First-principles data

Cu(111) (bare) versus the hydroxylated monoclinic ZrO2(-111) surface (4.5 bridging OH groups per nm²), initial uptake of bis(cyclopentadienyl)dimethylhafnium with no inhibitor, P_prec = 10 Pa / transition-state theory on r2SCAN+rVV10 (no better than guessing on published processes) (remark: this method missed its lab check on sticking probabilities; first steps on ideal surfaces, not a film's selectivity; the limits are for a further step that takes 1 s or no time; this approach missed its lab check on selectivity; uptake on Cu(111) may be too high) / lower limit of log10 of the uptake rate on Cu(111) over that on ZrO2 (150 °C): -6.3 / lower limit of log10 of the uptake rate on Cu(111) over that on ZrO2 (250 °C): -5.6 / lower limit of log10 of the uptake rate on Cu(111) over that on ZrO2 (350 °C): -4.6 / upper limit of log10 of the uptake rate on Cu(111) over that on ZrO2 (150 °C): -2.3